DFT results

elementary step *MoO<sub>2</sub>I<sub>2</sub> + *BH<sub>2</sub> → *MoO<sub>2</sub>I + *BH<sub>2</sub>I on the Mo(110) surface by harmonic transition-state theory on RPBE//rev-vdW-DF2 (remark: no saddle, and the path may rise further; a reactant or product has no intact minimum) => log10 of the forward rate constant in s⁻¹ (200 °C, per site at unit coverages) -3.3, log10 of the forward rate constant in s⁻¹ (300 °C, per site at unit coverages) -0.5, log10 of the forward rate constant in s⁻¹ (400 °C, per site at unit coverages) 1.4
bare W(110), tetrakis(dimethylamido)hafnium adsorbed on a full inhibitor layer of ethanethiol (bound by EtSH → C2H5S* + ½ H2; 6.1 per nm²), less one molecule per cell,, 1.48 nm² cell by optB88-vdW//r2SCAN+rVV10 (remark: not checked against measurements) => molecular adsorption energy (negative if bound) -0.71 eV
CaZn<sub>2</sub>Si<sub>2</sub> in I4/mmm, no. 139, after r2SCAN structural relaxation by PBEsol + Boltzmann transport with a constant relaxation time (remark: the same calculation in r2SCAN missed its lab check on Hall coefficients for a constant mean free path; a component's sign depends on the scattering that is assumed) => ordinary weak-field Hall coefficient at 295 K (negative if electron-like) (field along a) 3.15 ×10⁻¹⁰ m³/C, ordinary weak-field Hall coefficient at 295 K (negative if electron-like) (field along c) 1.12 ×10⁻¹⁰ m³/C, ordinary weak-field Hall coefficient at 295 K (negative if electron-like) (averaged over directions) 2.47 ×10⁻¹⁰ m³/C
bare rutile SnO2(110), surface Sn atom (bonded to 5 O, and to Cl of the adsorbate; 1.3 Å below the adsorbate-free surface's top heavy atom; one of 2 alike) beside the adsorbed product of the step MoO2Cl2 → MoO2Cl* + Cl*, coverage 0.78 per nm² by PBEsol ΔSCF on r2SCAN+rVV10 geometries (remark: its lab check passed, but had no case like this; its calibration, in a metal, may not carry over; the product may have lower forms) => core-level Sn 3d5/2 binding energy (from the vacuum level of the adsorbate-free surface, calibrated to one measured line) 492.81 eV
TaNi<sub>2</sub>Te<sub>3</sub> in P2<sub>1</sub>/m, no. 11, r2SCAN-optimized geometry with lattice parameters b < a < c by r²SCAN (remark: without dispersion, so weakly bound layers or chains may lie too far apart) => product ρλ of resistivity and mean free path (constant mean free path, from the conductivity's mean over directions) 45.9 ×10⁻¹⁶ Ω m²
amorphous HfO<sub>2</sub> sandwiched between TaN(001) electrodes, Ta atom (bonded to 6 N at 2.18 to 2.29 Å and 2 Ta at 2.75 to 2.80 Å; 2.0 Å into the electrode from the electrode's outer plane) in a stack by PBEsol ΔSCF on r2SCAN geometries (remark: atoms' shifts narrowly missed their lab check; one small model of the interface) => difference of the Ta 4f binding energy from that of gaseous TaF5 (the solid's counted from the Fermi level, and the gas's from the vacuum level) -11.58 eV, core-level Ta 4f binding-energy shift (relative to the mean line inside the electrode) -0.24 eV, initial-state part of the Ta 4f shift (relative to the mean line inside the electrode) -0.30 eV, final-state (screening) part of the Ta 4f shift (relative to the mean line inside the electrode) 0.06 eV
otherwise H-covered Si(110), band of the bend of SiH bonded to three Si (mixed with the rock of BH2 bonded to Si; 7 modes per cell) at the reacting site after the step BH3(g) → BH2* + H* (at two bonded surface atoms (bare Si and bare Si)), 1.3 nm² cell by r2SCAN+rVV10 (remark: the product may have lower forms) => harmonic wavenumber (intensity-weighted mean) 631 cm-1, harmonic wavenumber with D in place of H 480 cm-1
the gas-phase reaction CoCp(C2H4)2 + H2 → CoH(C2H4)2 + CpH by transition-state theory on PBE0-D3(BJ) (remark: not checked against measurements; the products need a change of spin; oxidative addition wasn't searched) => log10 of the rate per molecule in s⁻¹ under 100 Pa of the co-reactant (200 °C) -16.0, log10 of the rate per molecule in s⁻¹ under 100 Pa of the co-reactant (300 °C) -12.3, log10 of the rate per molecule in s⁻¹ under 100 Pa of the co-reactant (400 °C) -9.7